Computed values

HfSi2O6 [C2/c], (110) surface; DFT (r2SCAN); γ<sub>surf</sub> 1.02 J/m^2
Cu7S4 [Pnma], (010) surface; DFT (r2SCAN); γ<sub>surf</sub> 0.41 J/m^2
tellurium tetrafluoride [P2<sub>1</sub>2<sub>1</sub>2<sub>1</sub>, No. 19], (012)-oriented surface; r2SCAN+rVV10; γ<sub>surf</sub> 0.33 J/m^2
TaSn [Immm], (110) surface; DFT (r2SCAN); γ<sub>surf</sub> 0.75 J/m^2
Nb2CAs MAX phase [P63/mmc], (10-12) surface; DFT (r2SCAN); γ<sub>surf</sub> 1.97 J/m^2
SrPt5Si2 [Immm], (100) surface; DFT (r2SCAN); γ<sub>surf</sub> 1.36 J/m^2
HfCuGe [I4/mmm, No. 139], (110)-oriented surface; DFT (PBEsol); γ<sub>surf</sub> 1.81 J/m^2
CuInSiSe<sub>4</sub> [I-4, No. 82], (112)-oriented surface; r2SCAN+rVV10; γ<sub>surf</sub> 0.62 J/m^2
Ca<sub>35</sub>WN<sub>12</sub>Te<sub>18</sub> [P1, No. 1], (110)-oriented surface; r2SCAN+rVV10 (remark: may be polar); γ<sub>surf</sub> 0.71 J/m^2
AgSn<sub>3</sub>Se<sub>4</sub> [Cmmm, No. 65], (110)-oriented surface; RPBE; γ<sub>surf</sub> 0.10 J/m^2
NaYSi<sub>4</sub> [I-4m2, No. 119], (101)-oriented surface; DFT (r2SCAN); γ<sub>surf</sub> 0.72 J/m^2
Fe<sub>5</sub>Co [Cmmm, No. 65], (101)-oriented surface; DFT (r2SCAN); γ<sub>surf</sub> 2.72 J/m^2
Ba4P2O [Cmce], (001) surface; r2SCAN+rVV10; γ<sub>surf</sub> 0.62 J/m^2
VMn2B4 [Immm], (015) surface; DFT (r2SCAN); γ<sub>surf</sub> 2.83 J/m^2
RaGd<sub>2</sub>O<sub>4</sub> [Pnma, No. 62], (001)-oriented surface, non-spin-polarized; DFT (r2SCAN); γ<sub>surf</sub> 0.82 J/m^2
Y2Pd4Zn3 [Cmce], (011) surface; DFT (r2SCAN); γ<sub>surf</sub> 1.37 J/m^2
BaScCl<sub>5</sub> [C2/c, No. 15], (132)-oriented surface; DFT (r2SCAN) (remark: perhaps lowered by a distortion); γ<sub>surf</sub> 0.16 J/m^2
Zn<sub>3</sub>AlAsS<sub>3</sub> [R3m, No. 160], (11-20)-oriented surface; DFT (r2SCAN); γ<sub>surf</sub> 0.59 J/m^2
Cd<sub>3</sub>BeSe<sub>4</sub> [P-43m, No. 215], (100)-oriented surface; r2SCAN+rVV10; γ<sub>surf</sub> 0.65 J/m^2
higher manganese silicide Mn<sub>4</sub>Si<sub>7</sub>, (103)-oriented surface; DFT (r2SCAN) (remark: may be polar); γ<sub>surf</sub> 2.06 J/m^2
TaV<sub>2</sub>C [Cm, No. 8], (101)-oriented surface; DFT (r2SCAN); γ<sub>surf</sub> 2.17 J/m^2
Ba2PrGaS5 [Ima2], (110) surface; DFT (r2SCAN); γ<sub>surf</sub> 0.64 J/m^2
Cu2MgSiTe4(1 0 3) [I-42m]; r2SCAN+rVV10; γ<sub>surf</sub> 0.55 J/m^2
SrIr<sub>2</sub>Al<sub>9</sub> [I4<sub>1</sub>/amd, No. 141], (001)-oriented surface; DFT (r2SCAN); γ<sub>surf</sub> 1.01 J/m^2
Sr<sub>3</sub>Al<sub>3</sub>N<sub>5</sub> [P-1, No. 2], (100)-oriented surface; DFT (r2SCAN); γ<sub>surf</sub> 1.03 J/m^2
LaPdTl [P-62m, No. 189], (20-21)-oriented surface; DFT (r2SCAN); γ<sub>surf</sub> 0.94 J/m^2
gamma-Ni<sub>31</sub>Si<sub>12</sub>, (10-11)-oriented surface, non-spin-polarized; DFT (PBEsol); γ<sub>surf</sub> 2.41 J/m^2
Mg2GeSiN4 [Pc], (010) surface; DFT (r2SCAN); γ<sub>surf</sub> 1.92 J/m^2
Ti<sub>9</sub>C<sub>2</sub>N<sub>4</sub> [P-3c1, No. 165], (0001)-oriented surface; DFT (r2SCAN); γ<sub>surf</sub> 2.79 J/m^2
Lu<sub>17</sub>Al<sub>6</sub>TcO<sub>36</sub> [P1, No. 1], (-111)-oriented surface; DFT (r2SCAN); γ<sub>surf</sub> 1.69 J/m^2
BaZnBiAs [I4/mmm, No. 139], (101)-oriented surface; r2SCAN+rVV10 (remark: perhaps lowered by a distortion); γ<sub>surf</sub> 0.61 J/m^2
Zn2TeSe [R3m], (01-18) surface; DFT (r2SCAN); γ<sub>surf</sub> 0.33 J/m^2